| formula | system | theory | remark | result |
|---|---|---|---|---|
| aqueous Si–H oxidation of Si(OH)<sub>2</sub>F-H with peracetic acid as the oxidant | 3 further explicit waters, etchant at 1 mol/L, multistep oxidation | ωB97M-V/C-PCM//B3LYP-D4 | this method missed its lab check; the change with temperature is unreliable; probably too high, as this functional overestimates saddles with a long O-O bond | log10 of the Eyring rate constant per bond (s⁻¹) at 80 °C and 1 M etchant -4.1 |
| Ga–O bond-breaking reaction between HF<sub>2</sub>⁻ and Ga(OH)<sub>2</sub>(H<sub>2</sub>O)-OSi(OH)<sub>3</sub> (gallium silicate in the cluster approximation) under aqueous conditions | 3 further explicit waters, etchant at 1 mol/L, a path on which the metal first binds the new group | ωB97M-V/C-PCM//B3LYP-D4 | this method missed its lab check; the change with temperature is unreliable; the metal has fewer neighbors than in many solids, so may react far more easily than its film; the metal may hold too few waters; ωB97M-V's barriers on metals are below measured ones; forms with a further bridge, which can be much lower, were left out | log10 of the Eyring rate constant per bond (s⁻¹) at 80 °C and 1 M etchant 7.4 |
| the aqueous cleavage of the Si-O bond of SiF3-OSi(OH)3 (a cluster model of SiO2) by water (helped by HF) | 3 further explicit waters, etchant at 1 mol/L, associative path | PBE0-D3(BJ)/SMD//B3LYP-D4 | this method missed its lab check; the change with temperature is unreliable | log10 of the Eyring rate constant per bond (s⁻¹) at 80 °C and 1 M etchant 4.8 |
| H<sub>3</sub>PO<sub>4</sub> attack on a SiH<sub>2</sub>(GeH<sub>3</sub>)-GeH<sub>3</sub> cluster representing SiGe with Si–Ge bond rupture in aqueous medium | 3 further explicit waters, etchant at 1 mol/L, direct path with no adduct | LC-ωPBE-D3(BJ)/SMD//B3LYP-D4 | this method missed its lab check; the change with temperature is unreliable; ωB97M-V's barriers for Ge and SiGe are far above those from measured etch rates | log10 of the Eyring rate constant per bond (s⁻¹) at 80 °C and 1 M etchant -7.9; log10 of the Eyring rate constant per bond (s⁻¹) at 160 °C and 1 M etchant -5.9 |
| cleavage of the Ge–Si bond by aqueous OH⁻ in the Ge(OH)<sub>3</sub>-SiH<sub>3</sub> cluster model of SiGe | 3 further explicit waters, etchant at 1 mol/L, associative path | r2SCAN-D4/SMD//B3LYP-D4 | this method missed its lab check; the change with temperature is unreliable; ωB97M-V's barriers for Ge and SiGe are far above those from measured etch rates | log10 of the Eyring rate constant per bond (s⁻¹) at 80 °C and 1 M etchant -0.1 |
| aqueous cleavage of the Si-O bond of Si(SiH3)3-OH (a cluster model of silicon) by HF2⁻ | 3 further explicit waters, etchant at 1 mol/L, associative path | LC-ωPBE-D3(BJ)/SMD//B3LYP-D4 | this method missed its lab check; the change with temperature is unreliable | log10 of the Eyring rate constant per bond (s⁻¹) at 80 °C and 1 M etchant 2.1 |
| HF-induced splitting of Si(OSiH<sub>3</sub>)<sub>2</sub>(OCH<sub>3</sub>)-OSiH<sub>3</sub> (SiO<sub>2</sub> model cluster) at its Si–O bond with H<sub>3</sub>O⁺ as co-reactant under aqueous conditions | 3 further explicit waters, etchant at 1 mol/L, its parts already together, associative path | PBE0-D3(BJ)/SMD//B3LYP-D4 | this method missed its lab check; the change with temperature is unreliable | log10 k (Eyring, per bond, k in s⁻¹, 80 °C, 1 M preassociated etchant) 0.8 |
| Si–O bond-breaking reaction of Si(OH)<sub>3</sub>-OTi(OH)<sub>3</sub> (a molecular model of titanium silicate) with HF and H<sub>3</sub>O⁺ acting together in water | 3 further explicit waters, etchant at 1 mol/L, its parts already together, associative path | r2SCAN-D4/SMD//B3LYP-D4 | this method missed its lab check; the change with temperature is unreliable; the metal has fewer neighbors than in many solids, so may react far more easily than its film; the metal may hold too few waters; forms with a further bridge, which can be much lower, were left out | log10 k (Eyring, per bond, k in s⁻¹, 80 °C, 1 M preassociated etchant) 5.6 |
| the aqueous cleavage of the B-O bond of B(OH)2-OSi(OH)3 (a cluster model of borosilicate glass) by HF | 3 further explicit waters, etchant at 1 mol/L, associative path | r2SCAN-D4/SMD//B3LYP-D4 | this method missed its lab check; the change with temperature is unreliable | log10 of the Eyring rate constant per bond (s⁻¹) at 80 °C and 1 M etchant 5.2 |
| F⁻ attack on Si(OH)<sub>3</sub>-CH(SiH<sub>3</sub>)<sub>2</sub> (a cluster representing SiC or SiCO) with Si–C cleavage in water | 3 further explicit waters, etchant at 1 mol/L, associative path | PBE0-D3(BJ)/SMD//B3LYP-D4 | this method missed its lab check; the change with temperature is unreliable | log10 of the Eyring rate constant per bond (s⁻¹) at 80 °C and 1 M etchant -4.5 |
| neutral Ge–Sn bond hydrolysis in GeF<sub>3</sub>–SnH<sub>3</sub> (GeSn cluster model) in water | 3 further explicit waters, in pure water, associative path | r2SCAN-D4/SMD//B3LYP-D4 | this method missed its lab check; the change with temperature is unreliable | log10 of the reaction rate per bond in 1/s from the Eyring equation for pure water at 80 °C -9.4; log10 of the reaction rate per bond in 1/s from the Eyring equation for pure water at 160 °C -7.1 |
| aqueous cleavage of the Si-N bond of SiF3-NHSiH3 (a cluster model of silicon nitride) by NH2OH (by its O) | 3 further explicit waters, etchant at 1 mol/L, associative path | ωB97M-V/C-PCM//B3LYP-D4 | this method missed its lab check; the change with temperature is unreliable; another path, with a much lower barrier, may be taken instead; ωB97M-V's Si-N barriers are far below those from measured etch rates | log10 of the Eyring rate constant per bond (s⁻¹) at 80 °C and 1 M etchant 5.5 |
| aqueous cleavage of the Si-Si bond of SiH3-SiH3 (a cluster model of silicon) by two HF | 3 further explicit waters, etchant at 1 mol/L, its parts already together, direct path with no adduct | DLPNO-CCSD(T)/CBS//B3LYP-D4 plus ωB97M-V/SMD solvation | this method missed its lab check; the change with temperature is unreliable | log10 k (Eyring, per bond, k in s⁻¹, 80 °C, 1 M preassociated etchant) -7.7 |
| cleavage of the Si–O bond by aqueous OH⁻ in the Si(OH)<sub>3</sub>-OSi(OH)<sub>3</sub> cluster model of SiO<sub>2</sub> | 2 further explicit waters, etchant at 1 mol/L, associative path | LC-ωPBE-D3(BJ)/SMD//B3LYP-D4 | this method missed its lab check; the change with temperature is unreliable | log10 of the Eyring rate constant per bond (s⁻¹) at 80 °C and 1 M etchant 6.3 |
| aqueous cleavage of the Si-N bond of SiCl(OH)2-NHSiH3 (a cluster model of nitride with leftover Cl) by water | 3 further explicit waters, in pure water, associative path | ωB97M-V/C-PCM//B3LYP-D4 | this method missed its lab check; the change with temperature is unreliable; ωB97M-V's Si-N barriers are far below those from measured etch rates | log10 of the reaction rate per bond in 1/s from the Eyring equation for pure water at 80 °C 2.4; log10 of the reaction rate per bond in 1/s from the Eyring equation for pure water at 160 °C 2.5 |
| the aqueous cleavage of the B-N bond of B(OH)2-NHBH2 (a cluster model of boron nitride) by water | 3 further explicit waters, in pure water, associative path | r2SCAN-D4/SMD//B3LYP-D4 | this method missed its lab check; the change with temperature is unreliable; a lower path may exist | log10 of the reaction rate per bond in 1/s from the Eyring equation for pure water at 80 °C -2.1; log10 of the reaction rate per bond in 1/s from the Eyring equation for pure water at 160 °C -0.9 |
| the aqueous cleavage of the Si-N bond of Si(OH)2-NH in the ring Si(OH)2NH(SiH2NH)3 (a cluster model of silicon nitride) by H3PO4 | 3 further explicit waters, etchant at 1 mol/L, associative path | r2SCAN-D4/SMD//B3LYP-D4 | this method missed its lab check; the change with temperature is unreliable; ωB97M-V's Si-N barriers are far below those from measured etch rates | log10 of the Eyring rate constant per bond (s⁻¹) at 80 °C and 1 M etchant 6.0; log10 of the Eyring rate constant per bond (s⁻¹) at 160 °C and 1 M etchant 5.2 |
| aqueous H<sub>2</sub>O<sub>2</sub> oxidation, with HF participating, of the Si–Ge bond in a cluster mimicking SiGe (Si(GeH<sub>3</sub>)(OH)<sub>2</sub>-GeH<sub>3</sub>) | 3 further explicit waters, etchant at 1 mol/L, its parts already together, multistep oxidation | PBE0-D3(BJ)/SMD//B3LYP-D4 | this method missed its lab check; the change with temperature is unreliable; ωB97M-V's barriers for Ge and SiGe are far above those from measured etch rates | log10 k (Eyring, per bond, k in s⁻¹, 80 °C, 1 M preassociated etchant) -0.3 |
| the aqueous oxidation of the Ge-H bond of Ge(SiH3)2(OH)-H (a cluster model of SiGe) by HO2⁻ | 3 further explicit waters, etchant at 1 mol/L, multistep oxidation | r2SCAN-D4/SMD//B3LYP-D4 | this method missed its lab check; the change with temperature is unreliable; ωB97M-V's barriers for Ge and SiGe are far above those from measured etch rates | log10 of the Eyring rate constant per bond (s⁻¹) at 80 °C and 1 M etchant 0.8 |
| Si–O bond cleavage in SiF<sub>3</sub>-OB(OH)<sub>2</sub> (a borosilicate glass cluster model) by HF<sub>2</sub>⁻ in aqueous solution | 3 further explicit waters, etchant at 1 mol/L, associative path | PBE0-D3(BJ)/SMD//B3LYP-D4 | this method missed its lab check; the change with temperature is unreliable | log10 of the Eyring rate constant per bond (s⁻¹) at 80 °C and 1 M etchant 8.5 |
| the aqueous cleavage of the Si-O bond of Si(NHSiH3)2(OH)-OSiH3 (a cluster model of silicon oxynitride) by HF | 3 further explicit waters, etchant at 1 mol/L, associative path | r2SCAN-D4/SMD//B3LYP-D4 | this method missed its lab check; the change with temperature is unreliable | log10 of the Eyring rate constant per bond (s⁻¹) at 80 °C and 1 M etchant 4.4 |
| the aqueous cleavage of the Si-N bond of Si(CH2SiH3)(OH)2-NHSiH3 (a cluster model of SiCN) by H3PO4 | 3 further explicit waters, etchant at 1 mol/L, associative path | PBE0-D3(BJ)/SMD//B3LYP-D4 | this method missed its lab check; the change with temperature is unreliable; ωB97M-V's Si-N barriers are far below those from measured etch rates | log10 of the Eyring rate constant per bond (s⁻¹) at 80 °C and 1 M etchant 5.5; log10 of the Eyring rate constant per bond (s⁻¹) at 160 °C and 1 M etchant 4.8 |
| cleavage of the SiH(OH)-Si backbond by F⁻ in water on an edge of the H-capped Si10 cage model of Si(100) | 3 further explicit waters, etchant at 1 mol/L, associative path | LC-ωPBE-D3(BJ)/SMD//B3LYP-D4 | this method missed its lab check; the change with temperature is unreliable | log10 of the Eyring rate constant per bond (s⁻¹) at 80 °C and 1 M etchant 1.0 |
| cleavage of the Hf–O bond by aqueous HF<sub>2</sub>⁻ in the Hf(OH)<sub>3</sub>-OHf(OH)<sub>3</sub> cluster model of HfO<sub>2</sub> | 3 further explicit waters, etchant at 1 mol/L, a path on which the metal first binds the new group | LC-ωPBE-D3(BJ)/SMD//B3LYP-D4 | this method missed its lab check; the change with temperature is unreliable; the metal has fewer neighbors than in many solids, so may react far more easily than its film; the metal may hold too few waters; ωB97M-V's barriers on metals are below measured ones; forms with a further bridge, which can be much lower, were left out | log10 of the Eyring rate constant per bond (s⁻¹) at 80 °C and 1 M etchant 5.7 |